Simulation summary

Crystal, System, Theory, Result
activated complex in the gas-phase protolytic reaction between B(CH3)3 and CH3CH2OH that yields B(CH3)2(OCH2CH3) and CH4, on the S = 0 spin surface, ωB97X-D3(BJ), H-C distance (forming bond) 1.39 angstrom; Mayer bond order of the forming H-C bond 0.41
activated complex in the gas-phase protolytic reaction between SiCl(CH3)3 and CH3CH2OH that yields SiCl(CH3)2(OCH2CH3) and CH4, on the S = 0 spin surface, ωB97X-D3(BJ), H-C distance (forming bond) 1.51 angstrom; Mayer bond order of the forming H-C bond 0.33
prereaction complex for gas-phase formation of In(CH3)2(PH2) and CH4 from In(CH3)3 and PH3 by protonolysis, singlet spin state, ωB97X-D3(BJ), H–C separation for the bond created by the reaction 4.13 angstrom; Mayer bond order for the hydrogen–carbon bond established in the course of the reaction 0.00